Relaxed structures from a DFT study of Pd on Al's site in YAl3N4 (Cm)

They can include metastable forms and reference structures, such as a clean host or a free molecule. Learned potentials proposed many of the starting structures, and made any amorphous part.

A periodic cell (Al26N36PdY9, charge -1), relaxed in DD-RSH-CAM with forces of up to 0.20 eV/Å left:
72
Lattice="0 -9.8123 0 9.1326 0 5.0285 -8.6343 -4.9061 5.0669" pbc="T T T"
N 0.144 -8.148 1.312
N 0.156 -4.868 1.315
N 0.125 -1.6 1.296
Al 1.862 -8.172 2.043
Al 1.844 -1.601 2.036
Al 1.861 -4.88 2.064
Al -1.33 -8.146 2.444
Al -1.311 -4.882 2.443
Al -1.327 -1.63 2.456
Al 4.555 -0.03 2.537
N -1.217 -9.784 3.426
N -1.194 -6.512 3.421
N 4.711 -4.916 3.427
N 4.653 -8.15 3.455
N -1.206 -3.256 3.45
N 4.628 -1.688 3.507
N 1.292 -1.575 3.848
N 1.308 -8.18 3.867
N 1.329 -4.877 3.919
N -4.618 -9.807 3.976
N -4.617 -6.524 3.989
N -4.574 -3.294 4.027
N 6.988 -9.778 4.184
Al 0.407 -9.787 4.408
Al 0.437 -6.545 4.395
Al 6.331 -4.901 4.44
Al 0.433 -3.208 4.441
Al -5.491 -11.461 4.488
Al -5.507 -8.172 4.48
Al 6.256 -8.115 4.5
Al -5.532 -4.908 4.483
Al 6.246 -1.656 4.521
Y -2.695 -9.863 5.048
Y 9.048 -9.768 5.008
Y 3.106 -11.484 5.094
Y 3.159 -8.171 5.053
Y -2.664 -6.564 5.069
Y 3.231 -4.899 5.051
Y -2.613 -3.375 5.153
N 0.332 -12.765 6.331
N 0.245 -6.769 6.298
N -2.549 -11.49 6.401
N 3.364 -9.815 6.376
N -2.583 -8.217 6.387
N 3.397 -6.535 6.382
N 3.41 -3.3 6.426
N -5.809 -11.432 6.509
N 0.115 -9.784 6.506
N -5.814 -8.159 6.503
N -2.612 -5.022 6.525
N -5.818 -4.895 6.501
N 6.052 -4.899 6.507
N 6.015 -8.141 6.552
N 6.024 -1.647 6.564
Al -0.795 -11.438 7.089
Al 5.063 -9.808 7.131
Al -0.849 -8.192 7.094
Al 5.079 -6.524 7.146
Al 5.092 -3.275 7.174
Al 1.895 -6.579 7.445
Pd -0.825 -5.306 7.414
Al 1.851 -3.245 7.439
Al -4.044 -11.451 7.504
Al 1.891 -9.82 7.499
Al -4.053 -8.183 7.517
N 1.909 -4.927 8.438
N 2.037 -11.45 8.501
N 2.023 -8.183 8.477
N -1.413 -11.44 9
N -1.432 -8.165 9.006
Y 0.516 -11.419 10.075
Y 0.506 -8.144 10.061

A periodic cell (Al26N36PdY9, charge +1), relaxed in DD-RSH-CAM with forces of up to 0.21 eV/Å left:
72
Lattice="0 -9.8123 0 9.1326 0 5.0285 -8.6343 -4.9061 5.0669" pbc="T T T"
N 0.141 -8.176 1.328
N 0.14 -4.898 1.323
N 0.139 -1.621 1.327
Al 1.853 -8.169 2.066
Al 1.855 -4.897 2.051
Al 1.851 -1.625 2.065
Al -1.339 -4.898 2.431
Al -1.336 -8.164 2.455
Al -1.336 -1.632 2.457
Al 4.545 -9.8 2.58
N -1.231 -9.804 3.434
N -1.232 -6.527 3.446
N 4.723 -4.895 3.404
N -1.236 -3.272 3.449
N 4.647 -8.122 3.469
N 4.644 -1.666 3.471
N 1.282 -8.179 3.918
N 1.317 -4.898 3.908
N 1.276 -1.619 3.917
N -4.627 -9.804 3.972
N -4.617 -6.511 3.998
N -4.618 -3.282 3.995
N 7.005 -9.801 4.089
Al 0.387 -9.804 4.422
Al 0.422 -6.528 4.378
Al 6.325 -4.896 4.438
Al 0.419 -3.272 4.378
Al -5.509 -11.441 4.482
Al -5.507 -8.166 4.483
Al 6.243 -8.112 4.505
Al -5.54 -4.899 4.501
Al 6.242 -1.679 4.506
Y -2.708 -9.798 5.047
Y 9.042 -9.801 5.035
Y 3.232 -4.902 5.021
Y 3.152 -11.458 5.075
Y 3.159 -8.153 5.075
Y -2.685 -6.492 5.086
Y -2.691 -3.296 5.089
N -2.566 -11.463 6.377
N 3.362 -9.806 6.379
N -2.567 -8.135 6.378
N 0.232 -6.602 6.386
N 3.394 -6.51 6.392
N 3.394 -3.291 6.39
N 0.233 -3.195 6.39
N -5.822 -11.439 6.504
N 0.105 -9.804 6.51
N -5.822 -8.167 6.504
N 6.021 -8.15 6.526
N -5.787 -4.899 6.536
N 6.042 -4.898 6.492
N 6.022 -1.643 6.529
N -2.549 -4.896 6.586
Al -0.873 -11.421 7.137
Al 5.061 -9.803 7.13
Al -0.873 -8.184 7.137
Al 5.081 -6.519 7.144
Al 5.08 -3.276 7.142
Pd -0.752 -4.9 7.256
Al -4.061 -11.433 7.498
Al 1.902 -9.803 7.507
Al -4.061 -8.168 7.497
Al 1.944 -6.535 7.503
Al 1.945 -3.261 7.506
N 2.012 -11.443 8.48
N 2.013 -8.163 8.479
N 1.929 -4.898 8.492
N -1.422 -11.447 9.002
N -1.422 -8.155 9.001
Y 0.512 -11.444 10.086
Y 0.511 -8.166 10.085

A periodic cell (Al26N36PdY9, charge +1), relaxed in DD-RSH-CAM:
72
Lattice="0 -9.8123 0 9.1326 0 5.0285 -8.6343 -4.9061 5.0669" pbc="T T T"
N 0.143 -8.167 1.334
N 0.138 -4.899 1.336
N 0.143 -1.63 1.334
Al 1.857 -8.167 2.065
Al 1.851 -4.897 2.063
Al 1.857 -1.627 2.064
Al -1.344 -4.9 2.44
Al 4.567 -9.802 2.54
Al -1.339 -8.167 2.452
Al -1.338 -1.632 2.454
N -1.223 -9.806 3.428
N -1.242 -6.533 3.448
N 4.707 -4.896 3.422
N -1.243 -3.269 3.449
N 4.663 -8.138 3.457
N 4.661 -1.654 3.459
N 1.285 -8.177 3.916
N 1.293 -4.897 3.928
N 1.282 -1.618 3.915
N -4.623 -9.803 3.97
N -4.632 -6.512 3.988
N -4.633 -3.281 3.986
N 7.056 -9.803 4.077
Al 0.392 -9.803 4.426
Al 0.408 -6.544 4.375
Al 6.315 -4.896 4.448
Al 0.407 -3.253 4.374
Al -5.51 -11.434 4.489
Al -5.509 -8.171 4.49
Al 6.256 -8.109 4.491
Al -5.545 -4.898 4.491
Al 6.255 -1.684 4.492
Y -2.701 -9.799 5.042
Y 3.216 -4.9 5.035
Y -2.704 -13.097 5.089
Y 3.168 -11.452 5.062
Y 9.079 -9.804 5.052
Y 3.173 -8.159 5.062
Y -2.702 -6.501 5.09
N 0.245 -12.877 6.399
N -2.576 -11.45 6.384
N 3.355 -9.806 6.378
N -2.576 -8.149 6.384
N 0.246 -6.731 6.399
N 3.387 -6.521 6.391
N 3.388 -3.278 6.389
N -5.821 -11.437 6.514
N 0.106 -9.802 6.511
N -5.821 -8.17 6.514
N 6.021 -8.157 6.513
N -5.796 -4.898 6.524
N -2.527 -4.893 6.546
N 6.036 -4.898 6.497
N 6.023 -1.638 6.515
Al -0.877 -11.393 7.135
Al 5.056 -9.804 7.126
Al -0.878 -8.21 7.136
Al 5.077 -6.523 7.138
Al 5.077 -3.273 7.138
Pd -0.744 -4.891 7.293
Al -4.061 -11.432 7.505
Al 1.898 -9.804 7.51
Al -4.061 -8.173 7.505
Al 1.942 -6.564 7.51
Al 1.943 -3.232 7.509
N 2.017 -11.434 8.498
N 2.018 -8.175 8.498
N 1.908 -4.898 8.46
N -1.426 -11.439 9.004
N -1.428 -8.165 9.004
Y 0.505 -11.438 10.089
Y 0.504 -8.171 10.088

A periodic cell (Al26N36PdY9, net moment 3 μB), relaxed in DD-RSH-CAM with forces of up to 0.12 eV/Å left:
72
Lattice="0 -9.8123 0 9.1326 0 5.0285 -8.6343 -4.9061 5.0669" pbc="T T T"
N 0.134 -8.183 1.316
N 0.15 -4.898 1.339
N 0.133 -1.613 1.315
Al 1.838 -8.178 2.067
Al 1.852 -4.896 2.083
Al 1.838 -1.615 2.066
Al -1.333 -8.173 2.447
Al -1.327 -4.9 2.449
Al -1.333 -1.625 2.447
N -1.223 -9.805 3.44
N -1.211 -6.534 3.438
N 4.707 -4.898 3.433
N -1.212 -3.266 3.437
N 4.669 -8.149 3.459
N 4.668 -1.647 3.461
N 1.283 -8.182 3.918
N 1.281 -1.609 3.916
N -4.632 -13.073 3.98
N -4.622 -9.802 3.982
N -4.631 -6.531 3.98
N 1.298 -4.895 3.953
N 7.081 -9.801 4.12
Al 0.39 -9.802 4.439
Al 0.412 -6.552 4.422
Al 0.411 -3.24 4.42
Al -5.512 -11.433 4.496
Al -5.512 -8.171 4.496
Al 6.27 -8.135 4.493
Al -5.519 -4.897 4.494
Al 6.319 -4.896 4.454
Al 6.27 -1.656 4.493
Y 3.222 -4.9 5.048
Y -2.703 -13.069 5.056
Y -8.629 -11.439 5.066
Y 3.171 -11.443 5.056
Y -2.701 -9.803 5.062
Y -8.63 -8.169 5.066
Y 3.175 -8.167 5.056
Y -2.703 -6.536 5.056
N 0.235 -12.892 6.442
N -2.569 -11.443 6.402
N 3.356 -9.805 6.387
N -2.569 -8.162 6.403
N 0.233 -6.712 6.442
N 3.384 -6.532 6.383
N -2.69 -4.896 6.395
N 3.384 -3.266 6.382
N -5.823 -11.438 6.526
N 0.107 -9.802 6.521
N -5.823 -8.167 6.526
N 6.018 -8.156 6.532
N -5.837 -4.896 6.531
N 6.036 -4.897 6.51
N 6.019 -1.637 6.531
Al -0.862 -11.406 7.139
Al 5.057 -9.803 7.136
Al -0.862 -8.197 7.14
Al 5.07 -6.531 7.138
Pd -0.76 -4.895 7.114
Al 5.07 -3.263 7.138
Al -4.053 -11.441 7.515
Al 1.894 -9.805 7.514
Al -4.053 -8.168 7.515
Al 1.932 -6.56 7.508
Al 1.933 -3.238 7.508
Al -4.096 -14.71 7.555
N 2.017 -11.433 8.507
N 2.017 -8.178 8.506
N 1.999 -4.899 8.468
N -1.426 -11.439 9.015
N -1.427 -8.164 9.015
Y 0.464 -4.898 10.052

A periodic cell (Al26N36PdY9, charge +3), relaxed in r2SCAN with forces of up to 0.95 eV/Å left:
72
Lattice="0 -9.8123 0 9.1326 0 5.0285 -8.6343 -4.9061 5.0669" pbc="T T T"
N 0.108 -8.151 1.311
N 0.107 -4.927 1.349
N 0.115 -1.629 1.311
Al 1.812 -1.68 2.042
Al 1.797 -8.138 2.062
Al 1.817 -4.918 2.07
Al -1.376 -8.185 2.436
Al -1.391 -4.975 2.426
Al -1.408 -1.604 2.381
Al 4.232 -9.817 2.683
N -1.219 -9.825 3.391
N 4.683 -8.181 3.36
N 4.651 -4.897 3.442
N -1.42 -3.274 3.351
N 4.635 -1.629 3.413
N -1.29 -6.586 3.524
N 1.31 -8.22 3.902
N 1.204 -4.905 3.926
N 1.242 -1.664 3.881
N -4.618 -9.809 3.961
N -4.764 -3.301 3.961
N -4.457 -6.571 4.1
Al 0.302 -3.26 4.095
N 7.013 -9.834 4.19
Al 0.387 -9.835 4.399
Al 0.404 -6.617 4.426
Al -5.483 -8.184 4.521
Al 6.256 -8.157 4.506
Al 6.265 -4.912 4.472
Al 6.228 -1.685 4.528
Al -5.511 -11.341 4.598
Al -5.485 -5.066 4.591
Y -2.697 -9.682 4.98
Y -2.827 -13.046 5.05
Y 3.196 -8.155 5.091
Y 3.129 -4.947 5.073
Y 3.108 -1.719 5.086
Y -2.558 -6.32 5.294
N -0.298 -12.928 6.101
N -0.934 -4.162 6.158
N -2.679 -11.387 6.311
N 3.33 -9.849 6.352
N -2.565 -8.078 6.404
N 0.312 -6.855 6.404
N 3.492 -3.333 6.379
N -5.846 -11.435 6.541
N 0.085 -9.87 6.52
N -5.839 -8.196 6.519
N 5.992 -8.181 6.506
N 3.426 -6.549 6.451
N 6.056 -4.964 6.48
N -5.831 -4.923 6.53
N 5.99 -1.65 6.494
Al -1.034 -11.264 7.148
Al 5.034 -9.829 7.109
Al -0.835 -8.251 7.13
Al 5.208 -3.317 7.071
Al 5.116 -6.561 7.192
Al -4.123 -11.401 7.495
Al 1.899 -9.848 7.523
Al -4.098 -8.189 7.495
Al 1.936 -6.619 7.524
Pd -0.819 -5.426 7.471
Al 2.649 -3.325 7.957
N 2.072 -11.466 8.532
N 2.047 -8.226 8.521
N 2.101 -5.004 8.557
N -1.5 -11.46 8.963
N -1.47 -8.187 9.001
Y 0.463 -11.438 10.036
Y 0.468 -14.703 10.053
Y 0.485 -8.19 10.079
